According to derived from AMSET without the carriers' screening of phonons (r2SCAN's bands fitted to HSE06's, with spin-orbit coupling), and from the phonons' Boltzmann equation (r2SCAN+rVV10), chalcopyrite AgInTe2 has a ZT_max (p-type, T = 300 K, calculated κ_ph) of 0.162.

At the isotropic Eliashberg theory in r2SCAN level, Ho3Pt4 (space group R-3) shows a superconducting critical temperature T_c from the isotropic Eliashberg equations of 0.0 K.

In experiments on SnSe (Pnma), the cohesive energy is 619 kJ/mol (heats of formation). In experiments on SnSe (orthorhombic, Pnma), the density is 6.18 g/cm³. At the r2SCAN+rVV10 level, SnSe (space group I4mm) shows a mass density of 6.10 g/cm^3, an energy relative to competing phases of 40 meV atom⁻¹ and a cohesion energy of 3.52 eV/atom.

At the r2SCAN+D4 level, Sb8S3 (space group R-3m) shows a width of the spectral range with hyperbolic behavior of 0.00 eV, a metric chroma (C*) of 2, a perceptual lightness L* of 81, an a* of -2, a yellowness (b*) of -1 and an integrated solar absorptance A_sol of an optically flat surface of 47 %.

According to r2SCAN meta-GGA, Ba3GaN3 (space group P6_3/m) has a lowest optic-mode frequency ω_opt,min of 67 cm-1 and a width of the negative-permittivity region between 770 and 1250 cm⁻¹ of 0 cm-1.

According to phonons alone in r2SCAN, at 300 K, AcIr2Ge2 (space group P4/nmm) has an electronic mean free path ℓ at T = 300 K calculated with r²SCAN of 3.5 nm.

According to r2SCAN meta-GGA, the (310) surface of Sc2InAl (space group Fm-3m) has a surface energy of 1.30 J/m2.

At the strained cells' levels (r2SCAN, without spin-orbit coupling) level, chalcopyrite CuAlTe2 shows a CBM deformation potential E_def of 6.0 eV.

At the AMSET without the carriers' screening of phonons (r2SCAN's bands fitted to HSE06's, with spin-orbit coupling) level, Cs3Bi7Se12 (space group Cm) shows a ratio of POP to total scattering rate for electrons in the pristine crystal at T = 600 K of 94 %, an AMSET peak σS² along the most favourable axis divided by σS² along the least favourable axis at equal n-type doping and 600 K of 102.1, an AMSET-calculated best-axis power factor (PF) at 600 K, maximized over electron concentration of 5.5 μW/(cm K²), an electrical conductivity σ calculated with AMSET for 10¹⁹ cm⁻³ electron doping at 600 K of 33 S/cm and an electron drift mobility μ computed using AMSET at a carrier density of 10¹⁹ cm⁻³ and 600 K of 21 cm²/(V s).

At the r2SCAN meta-GGA level, TiGeSi (space group Cmcm) shows a λ⟨ω²⟩ of 183 meV² and a logarithmic average phonon frequency ω_log in r2SCAN, including any spin-orbit correction of 27.2 meV.

According to r2SCAN meta-GGA, Mg2RhSi (space group P6_3/mmc) has a mass density of 4.48 g/cm^3, an energy relative to competing phases of -26 meV atom⁻¹, a cohesion energy of 3.97 eV/atom and a total density of states (TDOS) at E_F of 0.19 per eV per atom.

At the r2SCAN meta-GGA level, Ni3In4 (space group C2/m) shows a formation energy per atom of -0.13 eV/atom.